Calculations on monoclinic AgAlCl5 (C2/m) with r2SCAN+rVV10 yield a ΔE_f of -1.26 eV per atom.

Calculations on tetragonal CrNb2O6 (P4_2/mnm) with GGA-PBE yield a ΔE_f of -2.42 eV per atom.

With GGA-PBE, we obtain for hexagonal HoAuSi (P6_3mc) (remark: 4f moments left out) a magnetization M of 0.00 μ_B/atom.

With a learned potential (on structures that it relaxed and DFT didn't), we obtain for cubic LiCu2Si (Fm-3m) (ion: Li, by: vacancy, directions: 1) a Li vacancy migration barrier along the lowest-energy path (machine-learning potential) of 1.71 eV.